Be4ZnSiC4 (P-4m2, no. 115) / r2SCAN / logarithmic mean energy of the phonons that couple 35.4 meV / London penetration depth without defects in r2SCAN 66 nm / coherence length without defects in r2SCAN 26 nm / spread of the superconducting gap over the Fermi surface in r2SCAN 41 % / product of λ and the phonons' mean square energy in r2SCAN 2020 meV²
SbOF (P2_12_12_1, no. 19) / r2SCAN+D4 / scattering efficiency of the strongest Raman line above 50 cm⁻¹ 548.3 10⁻⁹ per cm and steradian / scattering efficiency of all the Raman lines above 50 cm⁻¹, longitudinal ones aside 1495.5 10⁻⁹ per cm and steradian / share of the strongest Raman line in the spectrum's area 37 % / highest vibration at Γ, without the longitudinal shift 775 cm⁻¹
zinc-blende InSb / r2SCAN+rVV10 / formation energy -0.20 eV per atom; vs measured: formation enthalpy -29.3 kJ/mol, or -0.152 eV/atom (zincblende, 298 K)
N2S4O2 (P-1, no. 2) / PBEsol, with the gap widened to HSE06's / electronic permittivity with the gap widened to HSE06's 3.5 / static permittivity with the gap widened to HSE06's 4.5